DFT results

Formula, System, Method, Remark, "Transition-state level, with the zero of energy at the separated reactants [eV]", Activation energy E_a referenced to the adsorbed state [eV], Adsorbed-product state energy with respect to the isolated reactants [eV], "ΔE, separated reactants → separated products [eV]"
amorphous SiO₂ surface bearing 4.1 OH groups per nm², "reaction O-[C2H6ClSi]* + HfCl4 → O-HfCl3* + [C2H6ClSi]Cl at a full inhibitor layer of dichlorodimethylsilane (bound by SiMe2Cl2 + H* → SiC2H6Cl* + HCl; 2.8 per nm²), less one molecule per cell,, 1.45 nm² cell", r2SCAN+rVV10, not checked against measurements; one patch of a glass that a learned potential made; the slab has a lower form, 1.27, 2.18, 0.03, -0.14